{"compound": "Hf2Si3Bi2", "space_group": "Pmmn, #59", "system": "NSP calculation", "method": "r2SCAN+rVV10", "mean atomic volume [Å³/atom]": 22}
{"compound": "Sr2ZnO2(SO4)", "space_group": "P21", "method": "r²SCAN", "mean atomic volume [Å³/atom]": 15}
{"compound": "LaSc2Ge3", "space_group": "P-1, #2", "method": "r²SCAN", "mean atomic volume [Å³/atom]": 22}
{"compound": "MnCuP", "space_group": "Pnma, #62", "method": "r²SCAN", "mean atomic volume [Å³/atom]": 13}
{"compound": "Ba6Hf3TaMoTcO18", "space_group": "P63mc", "method": "r²SCAN", "mean atomic volume [Å³/atom]": 14}
{"compound": "Ru3Se5F2", "space_group": "Pca2_1, #29", "method": "r2SCAN+rVV10", "mean atomic volume [Å³/atom]": 17}
{"compound": "Au2RuMoO6", "space_group": "P-1, #2", "method": "r²SCAN", "mean atomic volume [Å³/atom]": 13}
{"compound": "Pd2Te", "space_group": "P-62m, #189", "method": "r²SCAN", "mean atomic volume [Å³/atom]": 18}
{"compound": "LiGaH4", "space_group": "Pnma, #62", "method": "r²SCAN", "mean atomic volume [Å³/atom]": 14}
{"compound": "SrMgHf2O6", "space_group": "P4_2/nmc, #137", "system": "NSP calculation", "method": "r2SCAN+U", "mean atomic volume [Å³/atom]": 12}
{"compound": "Sr12Co5FeGa6As6O18", "space_group": "C222, #21", "method": "r²SCAN", "mean atomic volume [Å³/atom]": 15}
{"compound": "Ba5GeN2", "space_group": "I4/mmm, #139", "method": "r²SCAN", "mean atomic volume [Å³/atom]": 28}
{"compound": "Hf2Co3IrIn2", "space_group": "Pn-3m, #224", "method": "r²SCAN", "mean atomic volume [Å³/atom]": 16}
{"compound": "SnSb2Se3S", "space_group": "Immm, #71", "method": "r2SCAN+rVV10", "mean atomic volume [Å³/atom]": 26}
{"compound": "SrV2O4Se2", "space_group": "P4mm, #99", "method": "r²SCAN", "mean atomic volume [Å³/atom]": 15}
{"compound": "ZrMoO5", "space_group": "P-1, #2", "method": "r2SCAN+rVV10", "mean atomic volume [Å³/atom]": 12}
{"compound": "NdHfAl2", "space_group": "P-3m1", "method": "r²SCAN", "mean atomic volume [Å³/atom]": 22}
{"compound": "ScInN", "space_group": "Pmmn, #59", "method": "r²SCAN", "mean atomic volume [Å³/atom]": 17}
{"compound": "BaTa5Ni3", "space_group": "P4/nmm", "method": "r²SCAN", "mean atomic volume [Å³/atom]": 19}
{"compound": "TlBiO4", "space_group": "P21/c", "method": "r²SCAN", "mean atomic volume [Å³/atom]": 14}
{"compound": "chalcopyrite ZnSnN2", "space_group": "I-42d, #122", "method": "GGA-PBEsol", "mean atomic volume [Å³/atom]": 13}
{"compound": "Mn2NiSi3", "space_group": "P2_12_12_1, #19", "method": "r²SCAN", "mean atomic volume [Å³/atom]": 11}
{"compound": "A-site-ordered perovskite BaLaCo2O6", "space_group": "P4/mmm, #123", "method": "r²SCAN", "mean atomic volume [Å³/atom]": 12}
{"compound": "Mg3TaO5", "space_group": "P1, #1", "method": "r²SCAN", "mean atomic volume [Å³/atom]": 10}